Formula & Symmetry & Method & Remark & Result \\
\hline
random hcp Ru0.667Rh0.333 alloy & - & r2SCAN & - & mean Bader charge of Ru 0.08 e; mean Bader charge of Rh -0.16 e \\
RuAl & Pm$\bar{3}$m & r2SCAN & - & mean Bader charge of Ru -2.12 e; mean Bader charge of Al 2.12 e \\
RuO$_2$ & P4$_2$/mnm & r2SCAN & run without spin, though r2SCAN would give the crystal moments & mean Bader charge of Ru 1.82 e; mean Bader charge of O -0.91 e \\